At the HSE06 level, La₁₅Cu₁₆InO₁₆S₁₆ in I4mm shows a computed band gap of 1.58 eV.
At the r2SCAN level, chromium ruthenium germanide (Cr₃Ru₂Ge₂) in P4/mmm shows a G of 104 GPa and a tensile modulus of 251 GPa.
According to r2SCAN+rVV10, the neutral V_Te defect in Ir₂Te₃Se₃ in Pmn2₁ has a change in net magnetic moment per vacancy of 0.00 μ_B.
According to r2SCAN, a (101)-oriented surface of TiIrGa₅ intermetallic in P4/mmm has an E_surf of 0.98 J m⁻².
According to the study of a defect (r2SCAN+rVV10, along one configuration coordinate), N on O's site in Li3AsO4 in Pmn21 has an acceptor-related photoluminescence bandwidth (room temperature) of 0.74 eV and a HR factor of the defect of 15.4.
According to r2SCAN, Eu₆Cu₂₂Cd intermetallic in Fm3̄m has a G of 32 GPa and a tensile modulus of 84 GPa.
According to r2SCAN, a (111)-oriented surface of gallium vanadium oxide (GaVO₄) in Cmcm has an E_surf of 0.76 J m⁻².
At the DD-r2SCANH with spin-orbit coupling level, CuAl₃PN₅ in P2₁ shows a computed band gap of 4.52 eV.
At the r2SCAN+rVV10 level, strontium calcium zinc selenide (SrCaZn₃Se₅) in P2₁3 shows a volume per atom of 25.4 Å^3/atom.
According to r2SCAN, lithium rhenium oxide (LiReO₄) in P4₂/nmc has a total magnetic moment per atom of 0.00 μB/atom.
According to HSEsol, MgAg₇BeIn₂₃As₁₆Se₁₆ in P1 has a formation enthalpy of -0.46 eV atom⁻¹.
At the r2SCAN level, delafossite CuInO2 in R-3m shows an electronic part of the relative permittivity at the r²SCAN level of 4.99.
According to r2SCAN, indium aluminum nitride (In₂Al₅N₄) in P3m1 has a formation enthalpy of -1.05 eV atom⁻¹.
At the r2SCAN level, a (101̄0)-oriented surface of tantalum molybdenum nitride (TaMoN₂) in P3m1 shows an E_surf of 2.50 J m⁻².
At the r2SCAN level, Ag₄Mg₈Al₃CrTe₁₆ in P4̄m2 shows a volume per atom of 32.3 Å^3/atom.
According to r2SCAN+rVV10, a (310)-oriented surface of NaLi₃TiTeSe₃ in Pnma (remark: may be polar) has an E_surf of 0.41 J m⁻².
According to r2SCAN, a (100)-oriented surface of IrCuBe₂ intermetallic in Fm3̄m has an E_surf of 2.21 J m⁻².
At the LDA level, Ir2Sn4GeSi in P21 shows a volume per atom of 19.8 Å^3/atom.
At the r2SCAN level, TmPt₄ intermetallic in Imma (remark: 4f moments left out) shows a total magnetic moment per atom of 0.00 μB/atom.
According to r2SCAN+rVV10, Ag₂GeTeS₂ in Imm2 has a B0 of 56 GPa.
At the r2SCAN level, ReSi₁₅N₃₂ in R3̄ shows a total magnetic moment per atom of 0.00 μB/atom.
According to r2SCAN+rVV10, Na₂Sn(SH)₆ in R3̄ has an interlayer sliding barrier of 9.64 meV/Å² and a barrier height for layer gliding (at the higher-barrier gap where there are two) of 9.64 meV/Å².
At the r2SCAN+rVV10 level, GeSe in P6₃mc shows a calculated density of 4.10 g/cm^3, an energy above the convex hull of competing phases of 121 meV per atom and a cohesion energy of 3.50 eV atom⁻¹. As measured, GeSe (Pnma) has a cohesive energy of 642 kJ/mol (heats of formation). As measured, GeSe (orthorhombic, Pnma) has a density of 5.52 g/cm³.
At the DD-r2SCANH with spin-orbit coupling level, SrCa3O4 in Pm-3m shows a DD-r²SCANH Eg(min. direct) − Eg(fundamental) of 0.00 eV.